Task: estimate the r²SCAN with spin–orbit coupling result for CsNa2Pb2Br7 (I4/mmm).
Answer: valence spin splitting 0.00 meV, valence spin splitting coefficient α 0.00 eV Å, conduction spin splitting 0.00 meV and conduction spin splitting coefficient α 0.00 eV Å